* Mg3LaY2Ir3(010) surface (#38), thickness t = 6.3 Å: DFT (PBEsol) work function φ 3.27 eV